r²SCAN+U predicts that Ba₂SrY₂Cu₂PtO₁₀ in C2/m has a ρ_calc of 6.73 g/cm^3 and an E_hull (compound itself excluded from the hull) of -7 meV atom⁻¹.
HSE06 predicts that Tb₂CTe in P6₃/mmc has a ρ_calc of 8.42 g/cm^3 and an E_hull (compound itself excluded from the hull) of -24 meV atom⁻¹.
r2SCAN predicts that PdTlPb in Fmmm has a ρ_calc of 12.39 g/cm^3, an E_hull (compound itself excluded from the hull) of 5 meV atom⁻¹, an atomization energy per atom of 3.18 eV per atom and a density of states at the Fermi energy of 0.38 per eV per atom.
PBEsol predicts that Pb₃GeO₅ in P2₁ has a ρ_calc of 8.54 g/cm^3 and an E_hull (compound itself excluded from the hull) of -2 meV atom⁻¹.
r2SCAN gives Sc₂GaGe in Amm2 a ρ_calc of 4.96 g/cm^3, an E_hull (compound itself excluded from the hull) of 1 meV atom⁻¹, an atomization energy per atom of 4.52 eV per atom and a density of states at the Fermi energy of 0.61 per eV per atom.
r²SCAN+rVV10 predicts that Cs₄Sn₂Te₇ in C2/c has a ρ_calc of 4.66 g/cm^3, an E_hull (compound itself excluded from the hull) of 6 meV atom⁻¹ and an atomization energy per atom of 2.94 eV per atom. In experiments on Cs4Sn2Te7 (monoclinic), the density is 4.64 g/cm³ (calculated from lattice parameters, X-ray).
r²SCAN+rVV10 predicts that Ca₂LaAgF₈ in I4/mmm has a ρ_calc of 4.60 g/cm^3, an E_hull (compound itself excluded from the hull) of 49 meV atom⁻¹ and an atomization energy per atom of 5.39 eV per atom.
r²SCAN+rVV10 gives KIn₂Sn₃ in P3̄m1 a ρ_calc of 5.81 g/cm^3, an E_hull (compound itself excluded from the hull) of 128 meV atom⁻¹, an atomization energy per atom of 2.85 eV per atom and a density of states at the Fermi energy of 0.44 per eV per atom.
r2SCAN gives Ga3AlO6 in P-1 a ρ_calc of 5.42 g/cm^3, an E_hull (compound itself excluded from the hull) of 3 meV atom⁻¹ and an atomization energy per atom of 5.30 eV per atom.
r2SCAN gives SrCaYBiO6 in P-1 a ρ_calc of 6.04 g/cm^3, an E_hull (compound itself excluded from the hull) of 3 meV atom⁻¹ and an atomization energy per atom of 5.40 eV per atom.
r2SCAN predicts that GeSi₂O₆ in C2/c has a ρ_calc of 2.97 g/cm^3, an E_hull (compound itself excluded from the hull) of 42 meV atom⁻¹ and an atomization energy per atom of 5.94 eV per atom.
r²SCAN+rVV10 predicts that BaSnSb₂ in Pnma has a ρ_calc of 5.96 g/cm^3, an E_hull (compound itself excluded from the hull) of 93 meV atom⁻¹, an atomization energy per atom of 3.41 eV per atom and a density of states at the Fermi energy of 0.10 per eV per atom.